DFT results

- Si$_{0.5}$Ge$_{0.5}$(100)-(2×1) slab whose dimer atoms each carry one H, surface Ge atom (bonded to 2 H and 2 Ge; 0.1 Å above the adsorbate-free surface's top heavy atom) beside reacted H2O2 (split into 2 × OH (on Si)), 0.82 nm⁻² coverage: r2SCAN+rVV10 (remark: one random arrangement of the alloy; other products may be lower) bond distance R(Ge–H) 1.54 angstrom, bond length d(Ge-Ge) 2.43 angstrom
- bare Ge(100), with buckled dimers (p(2×2)), surface Ge atom (bonded to H and 3 Ge; 0.4 Å below the adsorbate-free surface's top heavy atom) beside reacted HCl (split into Cl (on Ge) and H (on Ge)), coverage 0.78 per nm²: r2SCAN+rVV10 (remark: other products may be lower) bond distance R(Ge–H) 1.54 angstrom, minimum Ge–Ge bond length 2.45 angstrom, longest Ge-Ge bond distance 2.51 angstrom